HSE06+D3 predicts that TlOH (Cmc21) has a formation energy of -0.79 eV/atom. Experiment gives TlOH (phase not stated) a formation enthalpy of -239 kJ/mol (298 K).
DFT (PBEsol) predicts that hexagonal LiZnP (P6_3mc) has a magnetic moment of 0.00 μB/atom.
isotropic Eliashberg theory in PBEsol predicts that tetragonal BaInSn3 (I4mm) has a superconducting temperature by isotropic Eliashberg theory of 1.5 K.
r2SCAN meta-GGA predicts that trigonal SrAlSiH (P3m1) has a density of 3.12 g/cm³, an energy above competing phases of -54 meV/atom and a cohesive energy of 3.63 eV/atom.
a learned potential, quasi-harmonic to first order, on a structure that the potential relaxed and DFT didn't gives trigonal CaCu2S2 (P-3m1) a mean linear thermal expansion at 300 K by a learned potential of 19.3 10⁻⁶/K, a mean Grüneisen parameter at 300 K by a learned potential of 2.04, a thermal pressure coefficient at 300 K by a learned potential of 4.55 MPa/K, a thermal expansion along a at 300 K by a learned potential of 19.8 10⁻⁶/K, a thermal expansion along b at 300 K by a learned potential of 19.8 10⁻⁶/K and a thermal expansion along c at 300 K by a learned potential of 18.2 10⁻⁶/K.
derived from perturbation theory for the dielectric response (r²SCAN) predicts that triclinic UNbVO8 (P-1) has a largest principal refractive index of 2.58 and a largest principal Born charge of V of 7.23 e.
r²SCAN with spin-orbit coupling gives tetragonal K2GaAlTe4 (I-42m) a spin splitting at the valence edge in r2SCAN of 0.000 meV, a Rashba coefficient of the valence edge in r2SCAN of 0.00 eV Å, a spin splitting at the conduction edge in r2SCAN of 0.000 meV, a Rashba coefficient of the conduction edge in r2SCAN of 0.01 eV Å and a valley splitting of the valence edge in r2SCAN of 0.000 meV.
r²SCAN+rVV10 gives CsLiMoO4 (R3) a lowest optical vibration at Γ of 40 cm⁻¹, a highest vibration at Γ, with the longitudinal shift of 945 cm⁻¹ and a mean frequency of the polar vibrations of 91 cm⁻¹.